Simulation summary

Task: estimate the HLE17 result for Ba2TlVO6 (I4/m) (remark: doubtful).
Answer: harmonic average of the effective mass of holes over crystal directions 2.224 m_0

Task: estimate the PBEsol result for MgBeZn4Se2Te4 (Cm).
Answer: harmonic average of the effective mass of holes over crystal directions 0.276 m_0, GH 24.20 GPa, modulus of elasticity (Hill average) 62.88 GPa, max. Γ phonon freq. (computed cell) 433.8 cm^-1, enthalpy of mixing ΔH_mix from the Imm2 end members BeZn2SeTe2 and MgZn2SeTe2 2.978 meV/atom and νH 0.299